First-principles data

formula	symmetry	case	functional	result	experimental value
GdIr2Ga2	P4/nmm	-	DFT-r2SCAN	average formation energy E_f for a vacancy set 1.02 eV	-
Zn2Ni3SbO8	R-3m	-	DFT-r2SCAN	formation enthalpy -1.4 eV per atom	-
La3YO6	Ia-3	-	DFT-r2SCAN	incompressibility 123 GPa	-
In6Se7	P21/m	(001) surface	r2SCAN+rVV10	surface energy 0.3 J m-2	-
hcp cadmium	P63/mmc	-	DFT-PBEsol	calculated density 8.93 g/cm3; energy above the lowest-energy combination of other phases 0 meV per atom; N(E_F) 0.23 per eV per atom	density 8.64 g/cm³ (given as specific gravity)
TiPt2Cu	I4/mmm	(112) surface	r2SCAN+rVV10	surface energy 2.3 J m-2	-
Ca7Rh20B14	Fmmm	-	DFT-r2SCAN	formation enthalpy -0.7 eV per atom	-
NbCuAl	Amm2	-	DFT-r2SCAN	average formation energy E_f for a vacancy set 2.17 eV	-
orthorhombic silicon disulfide	-	H interstitial (H_i)	the study of a defect (r2SCAN+rVV10, against HSE06's band edges)	E_form (mid-gap Fermi level, growth conditions favoring the defect) 2.02 eV	-
Co2PdSe4	Fd-3m	(100) face	DFT-r2SCAN	E_ad (intact H2, r2SCAN) -0.29 eV	-
cristobalite-type boron arsenate	-	neutral O vacancy (V_O), O-rich limit	DFT-HSE06	formation energy 2.7 eV	-
Lu2MgS4	Fd-3m	-	DFT-HSE06	calculated minimum direct energy gap 2.86 eV; calculated electronic band gap E_g with SOC included 2.80 eV	-
Ca3MgO4	Cmmm	Fe interstitial (Fe_i)	r2SCAN, against HSE06's band edges	position of the defect's donor level below E_CBM 1.26 eV; energy separation between the deepest defect level and the nearest band edge 2.42 eV	-
Si3Te2Se	P-3m1	-	DFT-HSE06	calculated band gap 0.0 eV	-
D03-ordered Fe3Co	-	(331) face	DFT-r2SCAN	electron work function 4.4 eV	-
ordered BeTe0.75Se0.25	P-4m2	As on the Se site (As_Se)	r2SCAN, against HSE06's band edges	acceptor ionization energy ΔE_A from the valence band edge 0.20 eV; energy separation between the deepest defect level and the nearest band edge 0.20 eV	-
CaSiP2	P41212	-	DFT-r2SCAN	formation enthalpy -0.8 eV per atom	-
CaNb3O6	Immm	(100) surface	DFT-r2SCAN	surface energy 0.8 J m-2	-
CrTiNbO6	Pc	(10-1) surface	r2SCAN+U+rVV10	surface energy 1.5 J m-2	-
Sc3Sb2Se	Immm	(103) face	r2SCAN+rVV10	electron work function 3.7 eV	-
cobalt oxyhydroxide (CoO2H)	R-3m	(01-18) face, spin-unpolarized	DFT-r2SCAN	surface energy 1.2 J m-2	-
rubidium tetratitanate (Rb2Ti4O9)	C2/m	-	DFT-r2SCAN	formation enthalpy -3.1 eV per atom	-
Ca2MgAl	Fm-3m	-	r2SCAN+rVV10	calculated density 1.98 g/cm3; energy above the lowest-energy combination of other phases 32 meV per atom; crystal binding energy relative to isolated atoms 2.67 eV per atom; N(E_F) 0.48 per eV per atom	-
HgAs2O6	P-31m	-	DFT-r2SCAN	calculated density 7.16 g/cm3; energy above the lowest-energy combination of other phases -55 meV per atom; crystal binding energy relative to isolated atoms 3.72 eV per atom	-